DFT results

Formula & Space group & Case & Method & Remark & Result \\
\hline
anatase (titania) & - & In interstitial, lowest-energy structure on the migration pathway & DFT (r2SCAN) & not checked against measurements & lowest diagonal component of the elastic dipole tensor in its principal axes, for charge state +3 and a Fermi level at the valence band edge (positive if it swells the crystal) 25.8 eV; middle of the three eigenvalues of the elastic dipole P, charge state q = +3, Fermi level pinned at the VBM, P > 0 for expansion 35.6 eV; largest principal value of the elastic dipole tensor in charge state +3 with the Fermi level at the VBM (positive for lattice expansion) 36.5 eV \\
Bi-doped anatase TiO2 with 2 Bi substituting for Ti and 1 oxygen vacancy per 8 formula units & - & lowest-energy configuration found, zero stress & HSE06 on r²SCAN+rVV10 geometries & the same calculation in r2SCAN+rVV10 missed its lab check; the anatase cell is probably only metastable; these methods wrongly put other TiO2 phases below rutile & total energy referenced to the rutile polymorph -159.0 meV per formula unit \\
a-SiO2 (4.1 OH/nm²) & - & reaction [C2H3O2]* + Hf(NEtMe)4 → NEtMe* + [C2H3O2]Hf(NEtMe)3 (Hf(NEtMe)4 = tetrakis(ethylmethylamido)hafnium) at a full inhibitor layer of acetic acid (bound by AcOH + OH* → C2H3O2* + H2O; 3.4 per nm²), cell footprint 1.45 nm² & HSE06-D3(BJ)//r²SCAN+rVV10 & not checked against measurements; an unconfirmed saddle; one patch of a glass that a learned potential made; the slab has a lower form & transition-state level, with the zero of energy at the separated reactants -0.14 eV; activation barrier from the adsorbed state 0.83 eV \\
non-crystalline In–Ga–Zn oxide with [In]:[Ga]:[Zn] = 5:1:6 & - & O atom (bonded to 1 In, 1 Ga and 2 Zn; 2.86 Å from the defect) at interstitial H (charge +1; as a hydroxyl; nearest metals Zn at 2.5 Å, In at 2.5 Å, Ga at 2.6 Å, Zn at 2.7 Å and Zn at 3.0 Å) & DFT (r2SCAN) & such values missed their lab check; a learned potential made the glass; includes a lasting rearrangement of the glass & oxygen-17 quadrupolar coupling C_Q -2.06 MHz; ηQ 0.22 \\
amorphous InGaZnO4 with 6.9 OH per nm² & - & reaction [C6H6N]* + MoO2Cl2 → Cl* + [C6H6N]MoO2Cl at a full inhibitor layer of aniline (bound by aniline + OH* → C6H6N* + H2O; 4.3 per nm²), less one molecule per cell,, 1.16 nm² cell & HSE06-D3(BJ)//r²SCAN+rVV10 & not checked against measurements; an unconfirmed saddle; one patch of a glass that a learned potential made; the slab has a lower form & transition-state level, with the zero of energy at the separated reactants -0.36 eV; activation barrier from the adsorbed state 0.86 eV \\
WF6 on an a-HfO2 surface with an OH density of 6.7 nm⁻² & - & not dissociated, surface concentration 0.84E14 cm-2 & ωB97M-V//r²SCAN+rVV10 & not checked against measurements; partly dissociated, with a bond stretched by over 18%; one small patch, and a learned potential made the glass; a bond of the surface opens & adsorption energy, defined as E(adsorbate/surface) − E(surface) − E(free adsorbate) -1.96 eV \\
SiO2-covered Si(110) capped with HfO2 & - & Si dangling bond (backed by three Si, a centre of the Pb family) near the interface, 0.9 Å deep in Si, interface 4, bottom Si(110)/SiO2 interface & TASK & one site in one model; the same calculation in HSE06 failed its lab check & effective correlation energy U for defect charge q = 0 0.93 eV \\
Ir & Fm-3m & Hf on Ir's site & r²SCAN + defect scattering theory & spin-orbit coupling would change it & residual resistivity increase per at.% of defects, dilute limit 3.08 μΩ cm per at.% \\
isolated neutral As–Br diatomic system & - & stationary Br atom bombarded by As at the stated lab energy, classical treatment, repulsive wall only, lowest state found & scalar-relativistic r²SCAN & not checked against measurements & nuclear stopping cross section per target atom at a projectile energy of 194 eV 409 eV Å²; nuclear stopping cross section per target atom at a projectile energy of 581 eV 747 eV Å²; nuclear stopping cross section per target atom at a projectile energy of 1938 eV 1370 eV Å²; nuclear stopping cross section per target atom at a projectile energy of 5813 eV 2140 eV Å² \\
reaction dmpd* → CH3C(CH)CHC(CH2)CH3* + H* on Ru(10-15) & - & dmpd: 2,4-dimethylpentadienyl & optB88-vdW//rev-vdW-DF2 & not checked against measurements & surface reaction energy ΔE, each adsorbate in its own cell 0.52 eV \\
otherwise H-saturated Si(110) & - & reaction I* + H* → HI(g) (recombinative desorption) at two top atoms that surface each other across a trough (Si-I and Si-H), cell cross-section 1.25 nm² parallel to the surface & rev-vdW-DF2//r²SCAN+rVV10 & not checked against measurements & reaction energy with products at infinite separation 3.11 eV \\
4H-silicon carbide & P63mc, No. 186 & V_C-mediated N_C diffusion, path: the lowest for long-range travel within one plane, charge -1 & DFT (r2SCAN) & not checked against measurements & migration energy 3.83 eV \\
In2Pd8Se & P4/mmm, No. 123 & DFT-r2SCAN optimised crystal structure & r²SCAN + spin-orbit coupling + Boltzmann transport with a constant mean free path & the same calculation in r2SCAN missed its lab check & weak-field ordinary Hall coefficient at 295 K with the magnetic field along the a axis 4.96 ×10⁻¹⁰ m³/C; low-field ordinary Hall coefficient RH at 295 K for B ∥ c 5.56 ×10⁻¹⁰ m³/C; direction-averaged ordinary low-field Hall coefficient RH at 295 K (negative for electrons) 5.16 ×10⁻¹⁰ m³/C \\
wurtzite-structure Al0.67Sc0.33N containing 4.17 at.% calcium and 4.17 at.% silicon relative to total cations & - & cell and ions relaxed to zero stress, single Al28Sc16Si2Ca2N48 SQS cell & DFT (LDA) & not checked against measurements & lattice constant a 3.260 Å; lattice parameter c 4.961 Å \\
gaseous Ga(NEt2)2 & - & name: bis(diethylamido)gallium & ωB97M-V without VV10//ωB97X-D3(BJ) & - & dipole moment μ 0.12 D \\
a-Ta2O5 (4.7 OH/nm²) & - & reaction [C2H3O2]* + Ru(tmm)(CO)3 → [C2H3O2]Ru(tmm)(CO)2* + CO (Ru(tmm)(CO)3 = tricarbonyl(trimethylenemethane)ruthenium) at a full inhibitor layer of acetic acid (bound by AcOH + OH* → C2H3O2* + H2O; 3.9 per nm²), 1.27 nm² slab cell, gas phase at 10 Pa & transition-state theory on rev-vdW-DF2//r²SCAN+rVV10 & not checked against measurements; from a constrained structure, not a true saddle; one patch of a glass that a learned potential made; the slab has a lower form; with estimated vibrations & log10 of the net turnover frequency in s⁻¹ at 150 °C, neglecting competing reactions -15.5; log10 of the net turnover frequency in s⁻¹ at 250 °C, neglecting competing reactions -12.7; log10 of the net turnover frequency in s⁻¹ at 350 °C, neglecting competing reactions -10.7 \\
reaction Ti(N(CH3)2)2(NH2)Cl* → Ti(N(CH3)2)2(NH)Cl* + H* on N/Ti-terminated TiN(100) & - & - & rev-vdW-DF2 & this method missed its lab check & activation barrier relative to the adsorbed reactant 1.15 eV \\
non-polar orthorhombic (Pbcn) HfO2 with Gd on 3.12% of the cation sites and Ta on 3.12% of the cation sites & - & stress-free, one quasi-random Hf30GdTaO64 cell & r²SCAN+rVV10 & - & ECN of Gd 5.8; average bond length of Gd 2.257 Å; ECN of Hf 5.8; average bond length of Hf 2.081 Å; ECN of Ta 5.7; average bond length of Ta 1.990 Å \\
freestanding ZnO thin film with (10-10) orientation and 6 cation layers derived from the wurtzite structure (P63mc) & - & 2×1 slab model with a 34 Å² cross section, 5 H2O added to each of its two faces & LDA on r²SCAN+rVV10 geometries & not checked against measurements & formation energy from bulk wurtzite (P63mc) and free H2O molecules at 0 K -347.6 meV per cation \\
CH3C adsorbed on Si-terminated Mo3Si(110) & - & - & rev-vdW-DF2 & - & d_min(C–Si), adsorbate C to surface Si 1.92 Å; d_min(C–Mo), adsorbate C to surface Mo 2.11 Å; intra-adsorbate C–C bond length 1.51 Å; d(C–H) in the adsorbate 1.10 Å \\
Si substitutional at the Sn site of freestanding single-layer 1T-SnS2 & - & - & rev-vdW-DF2 & a further charge may be stable & favored charge state with the Fermi energy at the gap centre 0.00 e \\
SiO2 on relaxed Si0.5Ge0.5(001) & - & Ge atom (bonded to 2 Si at 2.41 to 2.47 Å and 1 Ge at 2.50 Å; 0.0 Å from the defect's centre; 1.0 Å into the Si0.5Ge0.5 from the interface) at a Ge dangling bond (backed by two Si and one Ge) (charge -1; 1.0 Å into the Si0.5Ge0.5 from the interface) in a stack & r²SCAN ΔSCF on HSE06 geometries & atoms' shifts narrowly missed their lab check; one small model of the interface; the alloy is an ordered stand-in & Ge 2p binding energy shift referenced to the average in the interior of defect-free Si0.5Ge0.5 -1.43 eV \\
germanium-doped tetragonal ZrO2 (P42/nmc) with 3.12% of cation sites taken by Ge and 1.56% of O sites empty without charge compensation & - & cell and ions relaxed to zero stress, single Zr31GeO63 SQS cell & DFT (r2SCAN) & the same calculation in r2SCAN+rVV10 missed its lab check & direction-averaged clamped-strain static permittivity 50.6; smallest principal static relative permittivity, strain-clamped 19.4; middle eigenvalue of the static dielectric tensor at fixed strain 65.3; largest principal static dielectric constant at fixed strain 67.0 \\
gas-phase dissociative electron attachment e⁻ + GaEt2Cl → GaEt2⁻ + Cl & - & - & PBE0-D3(BJ)//ωB97X-D3(BJ) & not checked against measurements & thermochemical threshold Eth(0 K) 3.72 eV \\
gas-phase dissociative ionization e⁻ + Al(OEt) → Al + OEt⁺ (rearranged) + 2 e⁻ & - & - & B2GP-PLYP-D3(BJ)//ωB97X-D3(BJ) & not checked against measurements & thermochemical threshold Eth(0 K) 11.32 eV \\
magnesia & Fm-3m, No. 225 & substitutional Gd on the Mg site, 1×10²⁰ cm⁻³ of defects in the +1 charge state, neglecting phonon-carrier scattering & HSE06 (partly with r²SCAN force constants) + T-matrix and Boltzmann transport & the same calculation in r2SCAN missed its lab check on dopants that give free carriers & mode-averaged phonon scattering rate at 2 THz due solely to defect-induced mass disorder 5.7 ns⁻¹; mode-averaged phonon scattering rate at 3 THz due solely to defect-induced mass disorder 150 ns⁻¹; mode-averaged phonon scattering rate at 4 THz due solely to defect-induced mass disorder 340 ns⁻¹; mode-averaged phonon scattering rate at 6 THz due solely to defect-induced mass disorder 53 ns⁻¹; mode-averaged phonon scattering rate at 8 THz due solely to defect-induced mass disorder 27 ns⁻¹; mode-averaged phonon scattering rate at 12 THz due solely to defect-induced mass disorder 22 ns⁻¹ \\
aqueous equilibrium [La(H2O)9]³⁺ + C6H5O7³⁻ ⇌ [La(C6H5O7)(H2O)6] + 3 H2O & - & ligand, in any protonation state: citrate & PBE0-D3(BJ)/SMD//B3LYP-D4 with no outer waters & the same calculation in ωB97M-V/SMD missed its lab check; the method's mean absolute error on like measurements is 8.8 log units & common logarithm of the equilibrium binding constant at 25 °C 16.1 \\
reaction SO2Cl(g) + e⁻ → SO2⁻(g) + Cl(g) & - & - & PBE0-D3(BJ)//ωB97X-D3(BJ) & not checked against measurements & thermochemical threshold Eth(0 K) -0.55 eV \\
Pca2_1 ZrO2 (110) slab in vacuum (8 cation layers) & - & P ∥ c, 1 HCl(ads) per face, 37 Å² cell & r²SCAN+rVV10 & not checked against measurements & bond length averaged over cation layer 1 as counted from each of the two surfaces 2.144 Å; bond length averaged over cation layer 2 as counted from each of the two surfaces 2.141 Å; bond length averaged over cation layer 3 as counted from each of the two surfaces 2.143 Å; bond length averaged over cation layer 4 as counted from each of the two surfaces 2.146 Å \\
the gas-phase reaction [ZrCl4]2 → 2 ZrCl4 & - & - & ωB97M-V//PBE0-D3(BJ) & not checked against measurements & heat of dissociation at 298 K 42.4 kJ/mol; reaction Gibbs free energy at 298 K and 1 bar -3 kJ/mol; reaction Gibbs free energy at 500 K and 1 bar -36 kJ/mol; reaction Gibbs free energy at 700 K and 1 bar -69 kJ/mol \\
AlIr & Pm-3m, No. 221 & unsupported Ø 1.47 nm nanowire with [100] axial orientation, made, 38 atoms per unit cell, composition Al19Ir19 & DFT (r2SCAN) & not checked against measurements & E − E_bulk per atom at 0 K 0.588 eV per atom; excess energy normalized by the nominal surface area at 0 K 2.59 J m-2 \\
the reaction Rh(acac)(CO)2(g) + 19/2 O3(g) → Rh(s) + 3 CO2(g) + 4 CO(g) + 19/2 O2(g) + 7/2 H2O(g) & - & acac: acetylacetonate & RPBE//rev-vdW-DF2 & this method missed its lab check, putting depositions too far uphill & electronic energy of reaction -29.96 eV; reaction free energy ΔG(T = 200 °C, pi = 1 bar for each gas) -36.72 eV; reaction free energy ΔG(T = 300 °C, pi = 1 bar for each gas) -38.10 eV; reaction free energy ΔG(T = 400 °C, pi = 1 bar for each gas) -39.45 eV \\